Task: estimate the rev-vdW-DF2 result for CoH(PF$_{3}$)$_{4}$* → CoH(PF$_{3}$)$_{3}$* + PF$_{3}$* on the (100) face of CoSi, Co/Si-terminated, with 2.6 PF$_{3}$ nm⁻² preadsorbed (1.56 nm² cell) (remark: an earlier saddle may be higher).
Answer: r(Co···F) of the scissile bond in the transition structure 3.23 Å, absolute value of the transition-state imaginary frequency, frozen slab 49 cm⁻¹, q$_{ads}$(TS), net Bader charge -0.81 e and ZPE(TS) − ZPE(reactant state) -0.10 eV